Calculated properties

When the 12 non-hydroxyl O atoms (those within 4 Å of the defect) at interstitial H (charge +1; as a hydroxyl; nearest metals Ga at 2.4 Å, In at 2.5 Å, In at 2.7 Å, In at 2.9 Å and In at 3.0 Å) in amorphous InGaZnO4 (a-InGaZnO4) is calculated with DFT-r2SCAN (remark: not checked against measurements; a learned potential made the glass; without the cell's charged background, about 0.2 eV higher per unit of positive charge), the average initial-state O 1s BE shift vs. the same atoms in the defect-free cell is 0.15 eV.